* EuGaO3 [C2/m]: DFT (PBEsol) minimum distance from Eu to its nearest neighbors 2.302 angstrom, maximum first-shell bond length around europium 2.396 angstrom